Calculations on a Ga atom (with a share of the trapped electrons; neighbours O at 1.96, 1.98 and 2.01 Å; H at 1.76 Å; nearest metal Ga at 2.43 Å; 1.36 Å from the defect) at an O vacancy holding one H (charge -1; as H on metal; the missing O was bonded to 2 Ga and 1 Zn; nearest metals Ga at 1.4 Å, Ga at 2.1 Å, Zn at 2.6 Å, Ga at 2.9 Å and Ga at 3.1 Å) in amorphous In-Ga-Zn oxide (In:Ga:Zn = 1:2:1) with DFT-r2SCAN (remark: not checked against measurements; a learned potential made the glass; it may ionize in a larger cell; metals trap two of the electrons, and in HSE06 such forms are almost never as stable as charge +1; without the cell's charged background, about 0.2 eV higher per unit of positive charge; with the core hole its sign may differ) yield an initial-state Ga 1s core-level binding energy shift relative to the Ga average in the defect-free film of -0.02 eV and a Ga 1s binding energy shift in the initial-state approximation, relative to the same atom without the defect of -0.10 eV. With DFT-r2SCAN, we obtain for a Ga atom (bonded to 4 O; 3.80 Å from the defect) at an O vacancy holding one H (charge -1; as H on metal; the missing O was bonded to 1 In, 1 Ga and 1 Zn; nearest metals Ga at 1.7 Å, In at 2.0 Å, Zn at 2.2 Å, Ga at 3.2 Å and Ga at 3.7 Å) in amorphous In-Ga-Zn-O (In:Ga:Zn = 1:4:1) (remark: not checked against measurements; a learned potential made the glass; metals trap two of the electrons, and in HSE06 such forms are almost never as stable as charge +1; without the cell's charged background, about 0.2 eV higher per unit of positive charge; with the core hole its sign may differ) an initial-state Ga 1s core-level binding energy shift relative to the Ga average in the defect-free film of -0.18 eV and a Ga 1s binding energy shift in the initial-state approximation, relative to the same atom without the defect of -0.16 eV. Calculations on a Ga atom (bonded to 4 O; 3.57 Å from the defect) at an O vacancy with one H 3.1 Å away (charge -1; as H on metal; the missing O was bonded to 2 Ga and 1 Zn; the metals nearest to the vacant site are In at 1.8 Å, Zn at 2.1 Å, Ga at 2.7 Å, In at 3.0 Å and Ga at 3.1 Å) in amorphous In-Ga-Zn-O (In:Ga:Zn = 1:1:2) with DFT-r2SCAN (remark: not checked against measurements; a learned potential made the glass; it may ionize in a larger cell; metals trap two of the electrons, and in HSE06 such forms are almost never as stable as charge +1; without the cell's charged background, about 0.2 eV higher per unit of positive charge; with the core hole its sign may differ) yield an initial-state Ga 1s core-level binding energy shift relative to the Ga average in the defect-free film of 0.11 eV and a Ga 1s binding energy shift in the initial-state approximation, relative to the same atom without the defect of 0.08 eV. With DFT-r2SCAN, we obtain for a Ga atom (neighbours O at 1.81, 1.82, 1.82 and 1.85 Å; nearest metal Zn at 3.14 Å) in amorphous Ga-Zn oxide (Ga:Zn = 2:1) (defect-free, quenched sample 5) (remark: not checked against measurements; a learned potential made the glass) an initial-state Ga 1s core-level binding energy shift relative to the Ga average in the defect-free film of -0.30 eV.